[SevenNet-l3i5 (machine-learned potential)] BaCaCu4O6 (P21/m): mean atomic volume = 14.9 Å^3/atom
[GGA-PBEsol] Pd3ZnO6 (Cmmm), ε_[010] = -0.5%, uniaxial: mean atomic volume = 10.8 Å^3/atom
[SCAN+rVV10] Ga2TeSe4 (I4/m), +2% uniaxial strain along [001]: mean atomic volume = 26.0 Å^3/atom
[r²SCAN] Hf2ZrNi4Ge2Si2 (Immm): mean atomic volume = 14.3 Å^3/atom